Computed values

Within transition-state theory on rev-vdW-DF2//r2SCAN+rVV10, the reaction HfCp(NMe2)3 → C11H22HfN3* + H* (by C-H scission; HfCp(NMe2)3 = (cyclopentadienyl)tris(dimethylamido)hafnium) at a full inhibitor layer of acetic acid (bound by AcOH → C2H3O2* + ½ H2; 7.6 per nm²) on clean Ru(0001) (1.57 nm² slab cell, gas phase at 10 Pa) (remark: not checked against measurements; from a constrained structure, not a true saddle; the inhibitors move aside, over an unknown barrier; with estimated vibrations) is found to have a Arrhenius activation energy of the reaction from the adsorbed state (250 °C) of 4.52 eV, a log10 of the rate constant of the reaction from the adsorbed state in s⁻¹ (250 °C) of -35.2 and a log10 of the reaction probability per collision (250 °C) of -50.6.
Within transition-state theory on ωB97M-V//r2SCAN+rVV10, the reaction Mo(CO)6 → Mo(CO)5* + CO at a full inhibitor layer of trichloro(propyl)silane (bound by Si(nPr)Cl3 + H* → SiC3H7Cl2* + HCl; 2.6 per nm²), less one molecule per cell, on amorphous Si3N4, surface groups: 4.3 NH2/nm² + 4.3 NH/nm² (1.16 nm² slab cell, gas phase at 10 Pa) (remark: not checked against measurements; its edge-sharing tetrahedra may be unusually reactive; one patch of a glass that a learned potential made; the slab has a lower form; with estimated vibrations) is found to have a Arrhenius activation energy of the reaction from the adsorbed state (250 °C) of 1.71 eV, a log10 of the rate constant of the reaction from the adsorbed state in s⁻¹ (250 °C) of -4.2, a log10 of the reverse rate constant in s⁻¹ (250 °C) of 6.2 and a log10 of the reaction probability per collision (250 °C) of -16.2.
The reaction O-H* + HfI4 → O-HfI3* + HI at a full inhibitor layer of (dimethylamino)trimethylsilane (bound by SiMe3(NMe2) + H* → SiC3H9* + C2H7N; 2.8 per nm²) on amorphous SiO2 film surface with an areal OH density of 4.1/nm² (1.45 nm² slab cell, gas phase at 10 Pa) was studied in transition-state theory on r2SCAN+rVV10 (remark: not checked against measurements; an unconfirmed saddle; one patch of a glass that a learned potential made; the slab has a lower form; with estimated vibrations), where its Arrhenius activation energy of the reaction from the adsorbed state (250 °C) equals 1.83 eV, its log10 of the prefactor of the reaction from the adsorbed state in s⁻¹ (250 °C) equals 13.0, its log10 of the rate constant of the reaction from the adsorbed state in s⁻¹ (250 °C) equals -4.7, its log10 of the reverse rate constant in s⁻¹ (250 °C) equals 9.5 and its log10 of the reaction probability per collision (250 °C) equals -19.3.
The reaction Ru(tmm)(CO)3 → Ru(tmm)(CO)2* + CO (Ru(tmm)(CO)3 = tricarbonyl(trimethylenemethane)ruthenium) at a full inhibitor layer of acetylacetone (enol) (bound by Hacac + OH* → C5H7O2* + H2O; 3.1 per nm²) on amorphous Ta2O5 film surface with an areal OH density of 4.7/nm² (1.27 nm² slab cell, gas phase at 10 Pa) was studied in transition-state theory on r2SCAN+rVV10 (remark: not checked against measurements; an unconfirmed saddle; one patch of a glass that a learned potential made; the slab has a lower form; with estimated vibrations), where its Arrhenius activation energy of the reaction from the adsorbed state (250 °C) equals 2.00 eV, its log10 of the prefactor of the reaction from the adsorbed state in s⁻¹ (250 °C) equals 12.8, its log10 of the rate constant of the reaction from the adsorbed state in s⁻¹ (250 °C) equals -6.5, its log10 of the reverse rate constant in s⁻¹ (250 °C) equals 7.9 and its log10 of the reaction probability per collision (250 °C) equals -18.2.
Within transition-state theory on optB88-vdW//r2SCAN+rVV10, the reaction Hf(NMe2)4 → C8H23HfN4* + H* (by C-H scission; Hf(NMe2)4 = tetrakis(dimethylamido)hafnium) at a full inhibitor layer of trimethoxy(phenyl)silane (bound by SiPh(OMe)3 → SiC9H13O3* + ½ H2; 1.3 per nm²), less one molecule per cell, on clean W(110) (1.48 nm² slab cell, gas phase at 10 Pa) (remark: not checked against measurements; with estimated vibrations) is found to have a Arrhenius activation energy of the reaction from the adsorbed state (250 °C) of 0.45 eV, a log10 of the rate constant of the reaction from the adsorbed state in s⁻¹ (250 °C) of 8.8, a log10 of the reverse rate constant in s⁻¹ (250 °C) of 0.2 and a log10 of the reaction probability per collision (250 °C) of 0.0.
The reaction O-H* + Hf(MeCp)2Me(OMe) → O-Hf(MeCp)2Me* + MeOH (Hf(MeCp)2Me(OMe) = methoxo(methyl)bis(methylcyclopentadienyl)hafnium) at a full inhibitor layer of bis(dimethylamino)dimethylsilane (bound by SiMe2(NMe2)2 + H* → SiC4H12N* + C2H7N; 1.7 per nm²) on amorphous HfO2 film surface with an areal OH density of 6.7/nm² (1.19 nm² slab cell, gas phase at 10 Pa) was studied in transition-state theory on HSE06-D3(BJ)//r2SCAN+rVV10 (remark: not checked against measurements; a surface atom is drawn up, over an unknown barrier; from a constrained structure, not a true saddle; one patch of a glass that a learned potential made; with estimated vibrations), where its Arrhenius activation energy of the reaction from the adsorbed state (250 °C) equals 1.94 eV, its log10 of the rate constant of the reaction from the adsorbed state in s⁻¹ (250 °C) equals -7.8 and its log10 of the reaction probability per collision (250 °C) equals -19.6.
The reaction [CH3S]* + Mo(CO)6 → [CH3S]Mo(CO)5* + CO at a full inhibitor layer of methanethiol (bound by MeSH + OH* → CH3S* + H2O; 4.5 per nm²), less one molecule per cell, on amorphous Al2O3 with 7.2 OH per nm² (1.11 nm² cell, gas at 10 Pa) was studied in transition-state theory on HSE06-D3(BJ)//r2SCAN+rVV10 (remark: not checked against measurements; an unconfirmed saddle; one patch of a glass that a learned potential made; the slab has a lower form; with estimated vibrations), where its Arrhenius activation energy of the reaction from the adsorbed state (250 °C) equals 1.05 eV, its log10 of the rate constant of the reaction from the adsorbed state in s⁻¹ (250 °C) equals 2.0, its log10 of the reverse rate constant in s⁻¹ (250 °C) equals 5.7 and its log10 of the reaction probability per collision (250 °C) equals -7.4.
Within transition-state theory on r2SCAN+rVV10, the reaction Mo(cht)(CO)3 → Mo(cht)(CO)2* + CO (Mo(cht)(CO)3 = tricarbonyl(cycloheptatriene)molybdenum) on amorphous MoO3 with 4.1 × 10¹⁴ OH/cm² (model of Mo native oxide) (1.46 nm² slab cell, gas phase at 10 Pa) (remark: this method missed its lab check on sticking probabilities; an electron probably moves on adsorption; an upper limit; from a constrained structure, not a true saddle; one patch of a glass that a learned potential made; with estimated vibrations) is found to have a Arrhenius activation energy of the reaction from the adsorbed state (250 °C) of 0.49 eV, a log10 of the prefactor of the reaction from the adsorbed state in s⁻¹ (250 °C) of 12.0 and a log10 of the rate constant of the reaction from the adsorbed state in s⁻¹ (250 °C) of 7.2.
The reaction [C6H5N]H* + RuO4 → [C6H5N]ORuO2(OH)* at a full inhibitor layer of aniline (bound by aniline → C6H6N* + ½ H2; 5.4 per nm²) on clean Cu(111) (1.48 nm² slab cell, gas phase at 10 Pa) was studied in transition-state theory on r2SCAN+rVV10 (remark: not checked against measurements; with estimated vibrations), where its Arrhenius activation energy of the reaction from the adsorbed state (250 °C) equals 0.66 eV, its log10 of the prefactor of the reaction from the adsorbed state in s⁻¹ (250 °C) equals 11.6, its log10 of the rate constant of the reaction from the adsorbed state in s⁻¹ (250 °C) equals 5.2, its log10 of the reverse rate constant in s⁻¹ (250 °C) equals -2.6 and its log10 of the reaction probability per collision (250 °C) equals -5.2.
Within transition-state theory on optB88-vdW//r2SCAN+rVV10, the reaction MoCl5 → MoCl4* + Cl* at a full inhibitor layer of 1-hexyne (bound by BuCCH → C6H9* + ½ H2; 5.6 per nm²), less one molecule per cell, on bare (100) face of TiN (1.78 nm² slab cell, gas phase at 10 Pa) (remark: not checked against measurements; from a constrained structure, not a true saddle; the adsorbed precursor is ionized, so this holds only at about one per cell; the inhibitors move aside, over an unknown barrier; the top may be a constrained point on the way into the layer; with estimated vibrations) is found to have a Arrhenius activation energy of the reaction from the adsorbed state (400 °C) of 0.64 eV and a log10 of the rate constant of the reaction from the adsorbed state in s⁻¹ (400 °C) of 7.4.
Within transition-state theory on optB88-vdW//r2SCAN+rVV10, the reaction Mo(NtBu)2(NMe2)2 → Mo(NtBu)2(NMe2)* + NMe2* (Mo(NtBu)2(NMe2)2 = bis(tert-butylimido)bis(dimethylamido)molybdenum) at a full inhibitor layer of acetylacetone (enol) (bound by Hacac → C5H7O2* + ½ H2; 3.3 per nm²), less one molecule per cell, on clean Mo(110) (1.54 nm² slab cell, gas phase at 10 Pa) (remark: not checked against measurements; with estimated vibrations) is found to have a Arrhenius activation energy of the reaction from the adsorbed state (250 °C) of 1.71 eV, a log10 of the rate constant of the reaction from the adsorbed state in s⁻¹ (250 °C) of -8.0 and a log10 of the forward rate per site in s⁻¹, ignoring the reverse reaction (250 °C) of -13.7.